crystal, symmetry, system, method, remark, E_surf [J m⁻²]
BaAl5, P6/mmm, (10-11) surface, r2SCAN+rVV10, -, 0.98
CdGa2GeN4, I-42m, (103) surface, DFT-r2SCAN, -, 1.96
Ag₃Sn₂Te₄ (100), "C2/c, monoclinic", -, r2SCAN+rVV10, -, 0.41
B2 AlNi (110), "Pm3̄m, cubic", NM calculation, DFT-r2SCAN, -, 1.78
CCr₂Mo (001), "Cmcm, orthorhombic", NM calculation, DFT-r2SCAN, -, 3.47
BiHfKO₆Sr (100), "F4̄3m, cubic", -, DFT-r2SCAN, may be polar, 1.13
STa (0001), "P6̄m2, hexagonal", -, r2SCAN+rVV10, -, 0.89
HoGeSi, Cmcm, (111) surface, DFT (LDA), -, 1.05
Fe6CoAl, P4/mmm, (113) surface, DFT-r2SCAN, -, 2.48
Li₂Se₃Sn₂ (111), "C2/m, monoclinic", -, r2SCAN+rVV10, perhaps lowered by a distortion, 0.29
Ca₇O₁₆SnV₈ (131̄), "C2, monoclinic", -, DFT-r2SCAN, may be polar, 0.97
BaGa2B2O7, Cmcm, (131) surface, DFT-r2SCAN, -, 1.03